| crystal | space group | functional | result |
|---|---|---|---|
| Rb₃YbV₂O₈ | P3̄m1 | r²SCAN | calculated bandgap energy 0.99 eV |
| Co | Im-3m | r²SCAN | Im ε_inter at ħω = 3 eV 18; Im ε_inter at ħω = 5 eV 4.0 |